| Compound | Symmetry | System | Theory | Result |
|---|---|---|---|---|
| orthorhombic HfZrTi₂N₄ | Pmmm, #47 | biaxially strained by +2.4% in the (100) plane | PW91 | calculated E_gap 0.00 eV |
| rhombohedral ordered Ge₂.₅Si₀.₅N₄ | R3̄m, #166 | - | PET-OMAD-S+D3(BJ) (machine-learned potential) | minimum optical phonon frequency ω_min at the Γ point (imaginary modes negative) 153.8 cm⁻¹ |
| monoclinic Hf₂ZrTiN₄ | Cm, #8 | biaxially strained by +1.6% in the (001) plane | PBE | lattice parameter a 10.69 angstrom; cell parameter along the b axis 3.232 angstrom; c-axis length 5.459 angstrom; density 9.865 g/cm3; mean nearest-neighbor separation 2.222 angstrom; d_min(Zr–first shell) 2.238 angstrom |
| monoclinic B₄Al₄N₅P₃ | Pm, #6 | - | PBE | heat of formation -0.48 eV atom⁻¹ |